{"formula": "amorphous InGaZnO4 of low density (5.24 g/cm³)", "case": "In atom (with a share of the trapped electrons; neighbours O at 2.14, 2.18, 2.22 and 2.47 Å; nearest metal In at 2.93 Å; 1.75 Å from the defect) at an O vacancy (charge 0; the missing O was bonded to 2 In and 1 Zn; nearest metals In at 1.6 Å, In at 1.7 Å, Zn at 2.2 Å, Ga at 3.2 Å and Zn at 3.3 Å)", "xc": "HSE06 on r²SCAN geometries", "remark": "such values missed their lab check, which had only other elements; a learned potential made the glass", "quadrupole coupling C_Q of ¹¹⁵In [MHz]": -197, "field-gradient asymmetry η": 0.83}